| Crystal | Space group | Theory | Calculated electronic band gap [eV] |
|---|---|---|---|
| KCu3O2 | P-3m1 | AM05 | 1.3 |